Rh0.75Pd0.25Te in P63/mmc, No. 194, random alloy by r2SCAN meta-GGA → mixing enthalpy 3.2 meV per atom, regular solution parameter Ω 0.034 eV per shared site, theoretical density 9.39 g/cm³, relative volume of mixing ΔV_mix/V_Vegard 0.2 %
FePd7 in I4/mmm, No. 139, (101) facet, Pd termination above Pd, Pd, Pd, Pd, Pd and Fe and, on the other side, Pd termination above Fe by r2SCAN meta-GGA → mean surface excess energy per unit area 1.89 J m⁻², mean tensile surface stress averaged over in-plane directions 1.8 N/m